Calculations on CaPd2SnSb in P4/nmm with DFT-r2SCAN yield a reflectance dip wavelength of 440 nm and a dip reflectance of 23 %. With r²SCAN+rVV10, we obtain for the 121Sb Mössbauer spectrum of Ba2YSb2 in Ibam an isomer shift at Sb nuclei (InSb standard) of 1.26 mm/s, an e²qQ for Sb of -3.00 mm/s, a main component Vzz of the EFG tensor at Sb of 6.85 ×10²¹ V/m² and a ηQ(Sb) of 0.35. Calculations on C8H8Ag2N4O5S in P-1 with r²SCAN+rVV10 yield an electron occupation of the 4d subshell per silver atom of 9.8, a centroid of the occupied Ag 4d PDOS (E_VBM = 0) of -1.80 eV, an electron occupation of the 2p subshell per carbon atom of 2.6, a centroid of the occupied C 2p PDOS (E_VBM = 0) of -6.00 eV, an electron occupation of the 2p subshell per oxygen atom of 5.0 and a centroid of the occupied O 2p PDOS (E_VBM = 0) of -3.52 eV. With r²SCAN+U, we obtain for Sr4LaTi5O15 in C2/m an E_form of -3.49 eV per atom.